First-principles data

- Si(NCO)4 on hydroxylated α-Al2O3(0001) with 15.3 bridging OH per nm², non-dissociative adsorption, θ = 0.73 nm⁻²: r2SCAN+rVV10 surface deformation energy 0.04 eV, adsorbate preparation energy 0.04 eV, interaction energy between the distorted adsorbate and distorted surface -1.06 eV, nonlocal dispersion contribution to the adsorption energy -0.48 eV
- SiH2Cl2 on non-crystalline Si3N4 with surface densities of 4.3 NH2 and 4.3 NH per nm², non-dissociative adsorption, θ = 0.86 nm⁻²: r2SCAN+rVV10 (remark: one small patch, and a learned potential made the glass; the surface is metastable, as it has a lower form) surface deformation energy 0.24 eV, adsorbate preparation energy 0.94 eV, interaction energy between the distorted adsorbate and distorted surface -2.08 eV, nonlocal dispersion contribution to the adsorption energy -0.34 eV, ΔZPE_ads 0.04 eV, maximum adsorbate vibrational wavenumber (harmonic approximation) 2298 cm^-1